{"formula": "a-InGaZnO4 obtained at a quenching rate of 3 K ps⁻¹", "case": "O atom (bonded to 1 Ga and 2 Zn; to 1 In, 1 Ga and 2 Zn without the defect; 2.79 Å from the defect) at interstitial H (charge -1; as H on metal; nearest metals Ga at 1.6 Å, Zn at 2.0 Å, Ga at 2.7 Å, Ga at 2.8 Å and Zn at 3.0 Å)", "xc": "r2SCAN meta-GGA", "remark": "not checked against measurements; a learned potential made the glass; usually not the lowest form at this charge; without the cell's charged background, about 0.2 eV higher per unit of positive charge; with the core hole its sign may differ", "initial-state chemical shift of the O 1s binding energy from its mean in the defect-free film [eV]": 0.41, "initial-state O 1s core-level shift (CLS) from the same atom's binding energy in the pristine structure [eV]": -0.22}
{"formula": "a-In–Ga–Zn–O with cation ratio In:Ga:Zn = 4:1:1", "case": "O atom (bonded to 3 In and 1 Zn; 2.46 Å from the defect) at interstitial H (charge +1; as a hydroxyl; nearest metals Ga at 2.4 Å, In at 2.6 Å, In at 2.6 Å, In at 2.9 Å and Ga at 3.2 Å)", "xc": "r2SCAN meta-GGA", "remark": "not checked against measurements; a learned potential made the glass; without the cell's charged background, about 0.2 eV higher per unit of positive charge; with the core hole its sign may differ", "initial-state chemical shift of the O 1s binding energy from its mean in the defect-free film [eV]": -0.46, "initial-state O 1s core-level shift (CLS) from the same atom's binding energy in the pristine structure [eV]": -0.06}
{"formula": "amorphous In2O3", "case": "O atom (bonded to 4 In; 3.05 Å from the defect) at interstitial H (charge -1; as H on metal; nearest metals In at 1.9 Å, In at 2.0 Å, In at 2.9 Å, In at 3.0 Å and In at 3.2 Å)", "xc": "r2SCAN meta-GGA", "remark": "not checked against measurements; a learned potential made the glass; usually not the lowest form at this charge; without the cell's charged background, about 0.2 eV higher per unit of positive charge; with the core hole its sign may differ", "initial-state chemical shift of the O 1s binding energy from its mean in the defect-free film [eV]": 0.09, "initial-state O 1s core-level shift (CLS) from the same atom's binding energy in the pristine structure [eV]": 0.30}
{"formula": "a-In–Ga–Zn–O with cation ratio In:Ga:Zn = 2:1:1", "case": "O atom (bonded to 2 In and 2 Zn; 2.71 Å from the defect) at interstitial H (charge -1; as H on metal; nearest metals In at 1.8 Å, In at 2.3 Å, Zn at 2.4 Å, Zn at 3.0 Å and Zn at 3.1 Å)", "xc": "r2SCAN meta-GGA", "remark": "not checked against measurements; a learned potential made the glass; usually not the lowest form at this charge; without the cell's charged background, about 0.2 eV higher per unit of positive charge; with the core hole its sign may differ", "initial-state chemical shift of the O 1s binding energy from its mean in the defect-free film [eV]": 0.06, "initial-state O 1s core-level shift (CLS) from the same atom's binding energy in the pristine structure [eV]": -0.02}
{"formula": "a-In–Ga–Zn–O with cation ratio In:Ga:Zn = 1:1:4", "case": "O atom (bonded to 1 Ga and 2 Zn; 2.91 Å from the defect) at interstitial H (charge +1; as a hydroxyl; nearest metals Ga at 2.5 Å, Zn at 2.5 Å, Zn at 2.5 Å, Zn at 2.6 Å and Zn at 2.9 Å)", "xc": "r2SCAN meta-GGA", "remark": "not checked against measurements; a learned potential made the glass; without the cell's charged background, about 0.2 eV higher per unit of positive charge; with the core hole its sign may differ", "initial-state chemical shift of the O 1s binding energy from its mean in the defect-free film [eV]": -0.32, "initial-state O 1s core-level shift (CLS) from the same atom's binding energy in the pristine structure [eV]": 0.22}